## tetragonal CuI (#129)
GLLB-SC results
conduction-band effective mass: 0.23 m0
experiment: CuI (γ, zincblende, F-43m): electron mass = 0.3 m_e

## monoclinic HfGeSi$_4$N$_8$ (#6)
GFN1-xTB (tight binding) results
remark: doubtful
conduction-band effective mass: 7.44 m0

## monoclinic Al$_3$InP$_2$Sb$_2$ (#8)
DFT (PBE) results
conduction-band effective mass: 0.26 m0

## tetragonal CaMgH$_4$ (#109)
AM05 results
remark: doubtful
conduction-band effective mass: 0.62 m0